Calculated properties

We ran r²SCAN on O$_{20}$Pb$_7$Zr$_3$ (Cmmm, #65) and found that its net spin moment is 0.00 μ_B/atom. When Ba3(AsO4)2 (R-3m) is calculated with HSE06, the calculated smallest direct band-gap energy E$_g$,dir is 6.57 eV. When a (100)-oriented Mn$_3$Pd$_7$ surface (C2/m, #12) is calculated with r²SCAN, the electron work function is 4.31 eV. When Ca2PO3N (Pnma) is calculated with r²SCAN, the shear modulus of elasticity is 49 GPa and the Young's modulus is 126 GPa. We ran r²SCAN on Mg3CrN4 (Pmn21) and found that its mass per unit volume is 3.14 g/cc, its energy above the convex hull of competing phases is -48 meV/atom and its atomisation energy per atom is 4.35 eV atom⁻¹. When the (10-14) surface of Ta4C2N (R-3m) is calculated with r²SCAN, the electron work function is 3.52 eV. When Al$_3$MgNi$_{12}$ (P4/mmm, #123) is calculated with r²SCAN, the net spin moment is 0.25 μ_B/atom. When MgHfBr6 (R3) is calculated with r2SCAN+U, the bulk modulus is 10 GPa. When Li$_2$O$_2$Pd (Immm, #71) is calculated with HSE06+D3, the calculated E$_g$ is 3.29 eV. When Co$_{12}$P$_7$Zr$_2$ (P$\bar{6}$, #174) is calculated with r²SCAN, the mass per unit volume is 7.66 g/cc, the energy above the convex hull of competing phases is -7 meV/atom, the atomisation energy per atom is 5.10 eV atom⁻¹ and the N(E$_F$) is 0.34 per eV per atom. When LuO$_3$Ti (Pnma, #62) is calculated with r2SCAN+U, the shear modulus of elasticity is 75 GPa and the Young's modulus is 199 GPa. When CsSbS2 (P21/c) is calculated with HSE06+D3, the net spin moment is 0.00 μ_B/atom. We ran r²SCAN on a (112)-oriented Ta$_7$W$_5$ surface (P4/mmm, #123) and found that its surface energy σ is 3.15 J/m^2. When Ba$_2$BrFeO$_3$ (P4/nmm, #129) is calculated with r2SCAN+U+rVV10, the mass per unit volume is 5.85 g/cc and the energy above the convex hull of competing phases is -5 meV/atom. When the (10-14) surface of RbScPo2 (R-3m) is calculated with r²SCAN, the E$_{vac}$ − E$_{VBM}$ is 4.20 eV. We ran PBEsol on a (103)-oriented Cu$_2$Si$_2$Sr surface (I4/mmm, #139) and found that its electron work function is 3.59 eV. When Hf3GaC2 (P63/mmc) is calculated with r²SCAN, the v$_F$ (rms) is 6.69 10⁵ m/s, the ω$_p$ (E ∥ a) is 4.59 eV, the intraband plasma frequency for b-axis polarisation is 4.59 eV and the intraband plasma frequency for c-axis polarisation is 1.89 eV. When In$_2$PbS$_4$ (Pnma, #62) is calculated with HSE06, the HSE06 Fermi surface complexity factor for electrons is 2.9, the m$_e$* (HSE06, lightest direction) is 0.67 m_0, the largest principal electron effective mass (HSE06) is 1.09 m_0, the minimum vertical separation between the two lowest conduction bands near the CBM (HSE06) is 0.00 eV, the assured HSE06 conduction-band complexity factor is 2.9 and the assured electron density-of-states effective mass (HSE06) is 1.72 m_0. We ran r²SCAN on PtTh$_3$ (Pnma, #62) and found that its calculated E$_g$ is 0.00 eV. We ran r2SCAN+rVV10 on Ag$_3$SbSe$_4$ (I$\bar{4}$2m, #121) and found that its mass per unit volume is 5.82 g/cc, its energy above the convex hull of competing phases is 52 meV/atom, its atomisation energy per atom is 3.01 eV atom⁻¹ and its N(E$_F$) is 0.00 per eV per atom. When Cu$_2$Se$_2$SnTe$_2$Zn (C2, #5) is calculated with HSE06, the calculated E$_g$ is 0.55 eV. When Cd(NH2)I (Pnma) is calculated with r2SCAN+D4, the cell volume per atom is 20.2 A^3/atom. We ran r2SCAN+rVV10 on O$_6$SbTlW (Ima2, #46) and found that its formation energy is -1.87 eV atom⁻¹. When a (112)-oriented BaFMnP surface (P4/nmm, #129) is calculated with r²SCAN, the surface energy σ is 0.86 J/m^2.